Computed values

The (101) surface of tetragonal thallium indium selenide (I4/mcm) (film thickness 5.2 Å) was studied in DFT (LDA), where its ionization potential equals 4.8 eV. Within DFT-PBE, the (001) surface of scheelite lanthanum orthoniobate (film thickness 5.9 Å) is found to have an ionization potential of 6.8 eV. Within HSE06@PBE, the (010) surface of HfZrO4 (Pc) (5.0 Å film) is found to have an ionization potential of 8.4 eV. Al substituting for Ge (site 2 of 2) in a sheet of GeAsSe (1 in 8) was studied in r2SCAN+D3(BJ), where its ionization potential equals 5.9 eV.